Computed values

pristine TiN (100) facet, surface Ti atom (bonded to H and 5 N; 0.1 Å above the adsorbate-free surface's top heavy atom; one of 2 alike) beside the adsorbed product of the step H2 → H* + H* (H2 dissociates at a bond to H), adsorbate coverage of 0.86 per nm²
functional: RPBE ΔSCF on r2SCAN+rVV10 geometries
remark: its lab check passed, but had no case like this; the product may have lower forms
titanium 2p3/2 core-electron binding energy shift (ΔCEBE) from the same level in the substrate: 0.18 eV

TiO$_{2}$(001) (anatase, hydroxylated, terminal OH at 4.7 nm⁻²), surface Ti atom (bonded to 6 O; 1.5 Å below the adsorbate-free surface's top heavy atom) beside intact adsorbed MoF6, adsorbate coverage of 0.78 per nm²
functional: HSE06 ΔSCF on r2SCAN+rVV10 geometries
remark: its lab check passed, but had no case like this; the real surface's full reconstruction is left out; at best metastable, as a reacted form is lower; less sure for a transition metal in a compound
titanium 2p3/2 core-electron binding energy shift (ΔCEBE) from the same level in the substrate: -0.09 eV